DFT results

We ran r2SCAN meta-GGA on Ca3Ge2As4 (space group P21/c) and found that its electronic permittivity by r2SCAN is 10.37.